Computed values

We ran r2SCAN+rVV10 with HSE06 band edges on Tm incorporated on the Cd sublattice in AgCd2InS4 (I-42m, #121) (remark: 4f levels left out) and found that its transition level above valence band (+1/0) is 1.74 eV and its transition level below conduction band (+1/0) is 0.02 eV. When Li on Cd's site in CdInAsS (R3m) is calculated with hybrid DFT (HSE06), the transition level above valence band (0/-1) is 0.04 eV and the transition level below conduction band (0/-1) is 0.88 eV. We ran DFT (r2SCAN) on the Ta-Sn pair (Ta(Hf)–Sn(Hf)) in monoclinic hafnium oxide (remark: some electrons of Sn_Hf–Ta_Hf(-2) may be the host's own; some electrons of Sn_Hf–Ta_Hf(-3) may be the host's own) and found that its transition level above valence band (-2/-3) is 4.72 eV. We ran r2SCAN with HSE06 band edges on a Si antisite on the Mg site in Na2MgSi5O12 (P2/c, #13) (remark: further charges may be stable) and found that its transition level above valence band (+2/+1) is 4.31 eV, its transition level below conduction band (+2/+1) is 2.70 eV, its transition level above valence band (+1/0) is 4.83 eV and its transition level below conduction band (+1/0) is 2.17 eV. When a S antisite on the Ge site in β-germanium disulfide (P2_1/c, #14) (Wyckoff 4e, x = 0.34, y = 0.5, z = 0.7) is calculated with hybrid DFT (HSE06) (remark: further charges may be stable), the transition level above valence band (+2/+1) is 0.04 eV, the transition level below conduction band (+2/+1) is 3.43 eV, the transition level above valence band (+1/0) is 1.25 eV, the transition level below conduction band (+1/0) is 2.21 eV, the transition level above valence band (0/-2) is 2.48 eV and the transition level below conduction band (0/-2) is 0.99 eV. We ran r2SCAN with HSE06 band edges on a missing As atom in arsenopyrite (iron arsenic sulfide) (remark: further charges may be stable) and found that its transition level above valence band (+1/0) is 0.44 eV, its transition level below conduction band (+1/0) is 0.84 eV, its transition level above valence band (0/-1) is 0.73 eV and its transition level below conduction band (0/-1) is 0.55 eV. We ran hybrid DFT (HSE06) on Al incorporated on the Si sublattice in HP-clinoenstatite magnesium metasilicate and found that its transition level above valence band (0/-1) is 1.45 eV and its transition level below conduction band (0/-1) is 5.18 eV. We ran DD-RSH-CAM on a missing I atom in TaI2Cl2 (Immm, #71) (Wyckoff position 4j (0.5, 0, 0.19)) and found that its transition level above valence band (+2/+1) is 0.44 eV, its transition level below conduction band (+2/+1) is 2.19 eV, its transition level above valence band (+1/0) is 2.02 eV and its transition level below conduction band (+1/0) is 0.61 eV. When Pb incorporated on the Tl sublattice in Tl2GeSe3 (P-1, #2) (on the 2i (0.25, 0.18, 0.89) site) is calculated with hybrid DFT (HSE06), the transition level above valence band (+1/-1) is 1.31 eV and the transition level below conduction band (+1/-1) is 0.29 eV. We ran r2SCAN with HSE06 band edges on Mg incorporated on the Na sublattice in KNaS (Pnma, #62) and found that its transition level above valence band (+1/0) is 3.54 eV and its transition level below conduction band (+1/0) is 0.07 eV. When interstitial Hf in Hf3ZrO8 (P-1) is calculated with DD-RSH-CAM, the transition level above valence band (+4/+3) is 3.99 eV, the transition level below conduction band (+4/+3) is 2.59 eV, the transition level above valence band (+3/+2) is 4.69 eV, the transition level below conduction band (+3/+2) is 1.88 eV, the transition level above valence band (+2/+1) is 4.94 eV and the transition level below conduction band (+2/+1) is 1.64 eV. When a Se antisite on the Si site in AgAlSiSe4 (I-4, #82) is calculated with hybrid DFT (HSE06), the transition level above valence band (0/-1) is 1.63 eV, the transition level below conduction band (0/-1) is 1.31 eV, the transition level above valence band (-1/-2) is 2.08 eV and the transition level below conduction band (-1/-2) is 0.86 eV.